We ran r²SCAN on PdAuF4 (space group No. 15) and found that its Fermi-level DOS projected onto Pd 4d orbitals (per eV per Pd atom) is 0.83, its Fermi-level DOS projected onto Au 5d orbitals (per eV per Au atom) is 0.21 and its Fermi-level DOS projected onto F 2p orbitals (per eV per F atom) is 0.16.